DFT results

MACE-MPA-0 (machine-learned potential) run on Ba8LaYSe10 (P4) finished: shear modulus (Hill average) = 22.26 GPa, Young's modulus (Hill average) = 56.02 GPa, elastic constant C11 = 83.32 GPa, elastic constant C12 = 22.87 GPa, elastic constant C13 = 14.89 GPa, elastic constant C33 = 76.98 GPa
PBEsol run on Hg3CdSe3Te (Amm2) finished: shear modulus (Hill average) = 14.02 GPa, Young's modulus (Hill average) = 38.36 GPa, Poisson's ratio (Hill average) = 0.369, longitudinal speed of sound in a polycrystal = 3.014 km/s, transverse speed of sound in a polycrystal = 1.375 km/s, elastic Debye temperature = 148.2 K
MACE-MPA-0 (machine-learned potential) run on PuSi3 (Pm-3m) (remark: not the ground state) finished: shear modulus (Hill average) = 79.76 GPa, Young's modulus (Hill average) = 182.8 GPa, elastic constant C11 = 184.9 GPa, elastic constant C12 = 36.64 GPa, elastic constant C44 = 83.75 GPa, Poisson's ratio (Hill average) = 0.146
PET-MAD-S 1.6 (machine-learned potential) run on K2HgF6 (Fm-3m) finished: shear modulus (Hill average) = 9.28 GPa, Young's modulus (Hill average) = 24.65 GPa, elastic constant C11 = 33.21 GPa, elastic constant C12 = 19.30 GPa, elastic constant C44 = 11.26 GPa, Poisson's ratio (Hill average) = 0.328
SevenNet-0 (machine-learned potential) run on Co3AuIn5Sn3 (Cm) finished: shear modulus (Hill average) = 22.43 GPa, Young's modulus (Hill average) = 61.85 GPa, Poisson's ratio (Hill average) = 0.379, longitudinal speed of sound in a polycrystal = 3.660 km/s, transverse speed of sound in a polycrystal = 1.619 km/s, elastic Debye temperature = 196.9 K
PET-MAD-S 1.6 (machine-learned potential) run on Au5Pd4 (C2/m) finished: shear modulus (Hill average) = 35.03 GPa, Young's modulus (Hill average) = 96.70 GPa, Poisson's ratio (Hill average) = 0.380, longitudinal speed of sound in a polycrystal = 3.385 km/s, transverse speed of sound in a polycrystal = 1.489 km/s, elastic Debye temperature = 196.7 K
PET-OMat-S (machine-learned potential) run on MgCdC2N4 (R-3m) finished: shear modulus (Hill average) = 29.88 GPa, Young's modulus (Hill average) = 80.93 GPa, elastic constant C11 = 121.1 GPa, elastic constant C12 = 51.84 GPa, elastic constant C13 = 67.40 GPa, elastic constant C33 = 286.4 GPa
PBEsol run on Ga2In2S5Se (C2) finished: shear modulus (Hill average) = 24.09 GPa, Young's modulus (Hill average) = 65.75 GPa, Poisson's ratio (Hill average) = 0.364, longitudinal speed of sound in a polycrystal = 4.788 km/s, transverse speed of sound in a polycrystal = 2.211 km/s, elastic Debye temperature = 270.9 K
AM05 run on MgRb2H4 (I4/mmm), on the lattice of Cs2MgH4 finished: shear modulus (Hill average) = 10.67 GPa, Young's modulus (Hill average) = 22.46 GPa, elastic constant C11 = 32.19 GPa, elastic constant C12 = 5.25 GPa, elastic constant C13 = 3.13 GPa
PET-OMat-S (machine-learned potential) run on HgCd2Se2Te (Cm) finished: shear modulus (Hill average) = 13.58 GPa, Young's modulus (Hill average) = 36.53 GPa, Poisson's ratio (Hill average) = 0.345, longitudinal speed of sound in a polycrystal = 3.070 km/s, transverse speed of sound in a polycrystal = 1.492 km/s, elastic Debye temperature = 156.8 K
SevenNet-l3i5 (machine-learned potential) run on PtIrLaSi2 (P4/nmm) finished: shear modulus (Hill average) = 50.16 GPa, Young's modulus (Hill average) = 135.2 GPa, elastic constant C11 = 211.1 GPa, elastic constant C12 = 114.5 GPa, elastic constant C13 = 121.3 GPa, elastic constant C33 = 194.5 GPa
PET-OMat-S (machine-learned potential) run on Ti2CoAg (I4/mmm) finished: shear modulus (Hill average) = 39.89 GPa, Young's modulus (Hill average) = 107.3 GPa, elastic constant C11 = 148.0 GPa, elastic constant C12 = 103.3 GPa, elastic constant C13 = 98.54 GPa, elastic constant C33 = 143.8 GPa
PET-MAD-S 1.6 (machine-learned potential) run on Cd2Pd5Mg (I4/mmm) finished: shear modulus (Hill average) = 38.92 GPa, Young's modulus (Hill average) = 105.4 GPa, elastic constant C11 = 170.3 GPa, elastic constant C12 = 72.28 GPa, elastic constant C13 = 115.4 GPa, elastic constant C33 = 139.7 GPa
PET-OMat-S (machine-learned potential) run on AgPdY2 (Fm-3m), on the lattice of Sc2PdAg finished: shear modulus (Hill average) = 34.04 GPa, Young's modulus (Hill average) = 95.28 GPa, elastic constant C11 = 178.4 GPa, elastic constant C12 = 147.4 GPa, elastic constant C44 = 57.25 GPa, Poisson's ratio (Hill average) = 0.399
SevenNet-0 (machine-learned potential) run on InBiSe2 (R-3m) finished: shear modulus (Hill average) = 11.66 GPa, Young's modulus (Hill average) = 30.59 GPa, elastic constant C11 = 51.06 GPa, elastic constant C12 = 20.10 GPa, elastic constant C13 = 20.20 GPa, elastic constant C33 = 30.09 GPa
MACE-MPA-0 (machine-learned potential) run on TiNi2O4 (Fd-3m) finished: shear modulus (Hill average) = 73.16 GPa, Young's modulus (Hill average) = 191.8 GPa, elastic constant C11 = 262.8 GPa, elastic constant C12 = 121.5 GPa, elastic constant C44 = 74.86 GPa, Poisson's ratio (Hill average) = 0.310
PET-MAD-S 1.6+D3(BJ) (machine-learned potential) run on Cd2SeTe (P-4m2) finished: shear modulus (Hill average) = 13.48 GPa, Young's modulus (Hill average) = 36.69 GPa, energy relative to the Pmn21 structure = 4.13 meV/atom, Poisson's ratio (Hill average) = 0.361, longitudinal speed of sound in a polycrystal = 3.293 km/s, transverse speed of sound in a polycrystal = 1.538 km/s
SevenNet-0 (machine-learned potential) run on Cu4Ag5 (I4/mmm) finished: shear modulus (Hill average) = 24.68 GPa, Young's modulus (Hill average) = 68.53 GPa, elastic constant C11 = 140.1 GPa, elastic constant C12 = 72.13 GPa, elastic constant C13 = 93.15 GPa, elastic constant C33 = 125.7 GPa
SevenNet-0 (machine-learned potential) run on PtCu2Al3 (P4/mmm) finished: shear modulus (Hill average) = 22.65 GPa, Young's modulus (Hill average) = 64.52 GPa, elastic constant C11 = 146.8 GPa, elastic constant C12 = 136.1 GPa, elastic constant C13 = 125.2 GPa, elastic constant C33 = 232.9 GPa
EAM (force field) run on CuAg7 (P4/mmm) finished: shear modulus (Hill average) = 32.74 GPa, Young's modulus (Hill average) = 89.41 GPa, elastic constant C11 = 167.0 GPa, elastic constant C12 = 66.25 GPa, elastic constant C13 = 99.11 GPa, elastic constant C33 = 133.6 GPa
SevenNet-0 (machine-learned potential) run on Pt6Sc2B (Fm-3m) finished: shear modulus (Hill average) = 18.73 GPa, Young's modulus (Hill average) = 54.69 GPa, elastic constant C11 = 294.7 GPa, elastic constant C12 = 194.2 GPa, elastic constant C44 = 8.26 GPa, Poisson's ratio (Hill average) = 0.460
MACE-MPA-0 (machine-learned potential) run on Al3PO7 (R3m) finished: shear modulus (Hill average) = 84.46 GPa, Young's modulus (Hill average) = 216.1 GPa, elastic constant C11 = 272.4 GPa, elastic constant C12 = 102.1 GPa, elastic constant C13 = 102.8 GPa, elastic constant C33 = 310.6 GPa
PET-OMAD-S+D3(BJ) (machine-learned potential) run on AlGaAs2 (C2/m) finished: shear modulus (Hill average) = 30.18 GPa, Young's modulus (Hill average) = 78.40 GPa, Poisson's ratio (Hill average) = 0.299, Vickers hardness (empirical estimate) = 4.557 GPa, longitudinal speed of sound in a polycrystal = 4.823 km/s, transverse speed of sound in a polycrystal = 2.583 km/s
EAM (force field) run on Pd7Zr2 (C2/m) finished: shear modulus (Hill average) = 38.59 GPa, Young's modulus (Hill average) = 108.0 GPa, Poisson's ratio (Hill average) = 0.400, longitudinal speed of sound in a polycrystal = 4.779 km/s, transverse speed of sound in a polycrystal = 1.952 km/s, elastic Debye temperature = 256.4 K